First-principles data

compound & case & theory & remark & result \\
\hline
chlorine atom replacing ruthenium at the Σ3 [1$\bar{1}$0](111) symmetric tilt grain boundary in RuAl of CsCl type & substituting for Ru 3.4 Å from the boundary plane, one solute atom per 0.62 nm² & r2SCAN & not checked against measurements & ΔE$_{seg}$ from a substitutional site in bulk RuAl (negative = attractive) -0.01 eV \\
Si substituting for Ru at the coincidence interface of RuAl(110) with Ti-terminated TiN(111) & one solute atom per 1.64 nm², matched at 13:21 surface cells, rotated by 11.3°, TiN strained by 1.7% and -1.2% & PBEsol & not checked against measurements; an idealized interface, with no sites tried inside the TiN & min E$_{seg}$ vs. substitutional solute in bulk RuAl (E$_{seg}$ < 0: segregation favored) -0.60 eV \\
P substituting for Al at the metastable form of the coincidence interface of RuAl(110) with O-terminated α-quartz SiO2(0001) & substituting on the most open Al site, one solute atom per 1.26 nm², matched at 10:6 surface cells, rotated by 0°, SiO2 strained by 1.1% and -1% & r2SCAN & not checked against measurements; an idealized interface, with no sites tried inside the SiO2; the partner has distorted; the clean interface may be only metastable; may not be fully relaxed; the host has moments that may be an artifact; the interface was relaxed in a higher electronic state & ΔE$_{seg}$ from a substitutional site in bulk RuAl (negative = attractive) -0.06 eV \\